{"compound": "CuAuGa2Te4", "space_group": "I-4", "method": "HSE06", "computed smallest direct gap [eV]": 0.84}
{"compound": "InYS₂", "space_group": "R-3m", "system": "wavelength: 355, thickness: 2000, diameter: 50, bias: 3, gap: HSE06, bands: semilocal", "method": "HSE06, with r2SCAN's spin-orbit correction", "computed energy gap of the photodiode's absorbing layer [eV]": 1.52}
{"compound": "LaRh5", "space_group": "P6/mmm", "system": "no spin", "method": "r2SCAN", "cell volume per atom [Å³ per atom]": 17.3}
{"compound": "Be₅Ti₄Si₃", "space_group": "Pmn2₁", "method": "r2SCAN", "phonon-limited resistivity at 300 K along the most conductive direction (r2SCAN, with any spin-orbit correction) [μΩ-cm]": 15.82}
{"compound": "Al₁₃Mg₃O₂", "space_group": "P-3m1", "system": "spin-orbit: if heavy", "method": "r2SCAN", "phonon-limited resistivity at 300 K along the most conductive direction (r2SCAN, with any spin-orbit correction) [μΩ-cm]": 5.13, "resistivity anisotropy ρ_max/ρ_min (r2SCAN, with any spin-orbit correction)": 56.44, "electrical resistivity due to phonon scattering at 77 K in the Ziman approximation, using r2SCAN with any correction for spin-orbit interaction [μΩ-cm]": 0.76, "phonon-limited TCR at 300 K (r2SCAN, including any SOC correction) [% per K]": 0.397, "r2SCAN Drude scattering time τ of electrons at 300 K, including any SOC correction [fs]": 12.8, "Drude plasma frequency from r2SCAN, SOC-corrected where applicable [eV]": 7.08}
{"compound": "Ti₉Sc₈ZnN₁₈", "space_group": "P4/mmm", "method": "r2SCAN, from the optical spectrum", "Drude plasma frequency [eV]": 4.99}
{"compound": "bismuth copper selenium oxide (BiCuOSe)", "space_group": "P4/nmm", "method": "r2SCAN", "formation energy from the elements [eV/atom]": -0.72}
{"compound": "BaRbP", "space_group": "Pbcn", "method": "r2SCAN+rVV10", "cell volume per atom [Å³ per atom]": 35.0}